Simulation summary

Within r2SCAN+rVV10, the reaction PH3(g) → PH2* + H* (dissociative adsorption; PH2 goes to the Al rest atom and H to the Al adatom) at an adatom and the nearest rest atom (bare Al and bare Al) on clean AlN(0001)-2×2 with Al adatoms (1.00 nm² cell) is found to have a TS bond length of the new P-Al bond of 2.39 angstrom, a TS bond length of the new H-Al bond of 2.09 angstrom, a TS bond length of the scissile P-H bond of 1.66 angstrom and a lower bound on the magnitude of the unstable-mode frequency at the transition state of 869 cm⁻¹.